First-principles data

crystal, space group, case, theory, result, experimental value
orthorhombic Fe1 La3 O5, Pmmm, -, r²SCAN+U, calculated band gap 1.4 eV, -
orthorhombic Hg2 In1 Sr1 Te4, P222, -, r2SCAN meta-GGA, volume 34 Å³/atom, -
LiAlV4O6, C2/m, -, PBE+U, density 4.72 g/cm³, -
monoclinic B5 Co3 Fe1 V1, P2_1/m, -, r2SCAN meta-GGA, magnetic moment 0.0 μB/atom, -
hexagonal Ga1 Lu2 Pd2 Zn1, P-62m, -, r2SCAN meta-GGA, magnetic moment 0.0 μB/atom, -
cubic C1 Ni1 Se1, P2_13, NM calculation, DFT (PBE), shear modulus 96 GPa; Young's modulus 237 GPa, -
monoclinic Br1 I3 Ti1, Pc, -, r²SCAN+D4, formation energy -1.0 eV/atom, -
RbNaCdO2, Pnma, -, r2SCAN meta-GGA, magnetic moment 0.0 μB/atom, -
triclinic Cs3 Ni1 O6, P-1, -, r²SCAN+U, density 4.06 g/cm³; energy above competing phases 4 meV/atom, -
rocksalt strontium monoxide, -, -, evGW0 from PBE, least direct gap by evGW0 5.88 eV, "smallest direct gap 5.79 eV (NaCl type, single crystal, 2 K, direct gap at X point)"
orthorhombic Ba1 Ni1 O2, Fdd2, -, r2SCAN meta-GGA, largest altermagnetic splitting 0.31 eV; mean altermagnetic splitting 0.052 eV; lead of the best altermagnetic order over the best other 6.0 meV per magnetic atom, -
cubic Li3 Pd4 Zr1, Im-3m, -, r2SCAN meta-GGA, magnetic moment 0.0 μB/atom, -
monoclinic Cs1 Ir1 O8 P2, C2/m, -, r2SCAN meta-GGA, volume 15 Å³/atom, -
tetragonal Ag1 As2 Li1 Mn2, P4/nmm, -, r2SCAN meta-GGA, largest atomic moment 4.01 μB; magnetisation 0.00 T; lead of parallel spins over the best other order -404.4 meV per magnetic atom, -
monoclinic titanium(IV) oxide, C2/m, -, DFT (PBE), formation energy -3.0 eV/atom, "TiO2 (rutile, P42/mnm): formation enthalpy -945 kJ/mol (298.15 K)"
rhombohedral Cd1 F6 Mg2, R-3, -, r²SCAN+rVV10, bulk modulus 42 GPa, -